When In4Mg2SbAs in Cc is calculated with PBEsol (remark: doubtful: the cell and its end members may not have kept one structure), the energy of mixing ΔE_mix (reference states: MgIn2Sb and MgIn2As, both in space group Cm) is 2.505 meV atom⁻¹.
When In8Mg4SbAs3 in Cm is calculated with PBEsol (remark: doubtful: the cell and its end members may not have kept one structure), the energy of mixing ΔE_mix (reference states: MgIn2Sb and MgIn2As, both in space group Cm) is 3.431 meV atom⁻¹.